Computed values

crystal  symmetry  case  theory  ionization energy [eV]
YAgSn2Se4  P2/m  (001) surface, ending in half a plane of Sn over 2 Se, from the bulk band edges  HSE06  3.99
SrAl₄O₇ (100)  Pmn2₁  top layer half a plane of SrO, then Al, from the bulk band edges  r2SCAN  6.55
K2Mn3S4  P2/c  (001) surface, ending in half a plane of KMn over S, from the bulk band edges  HSE06  4.40
ordered Cd₀.₇₅Zn₀.₂₅Te (001)  I4̄2m  top layer half a plane of Cd, then 2 Te, from the bulk band edges  r2SCAN+rVV10  5.25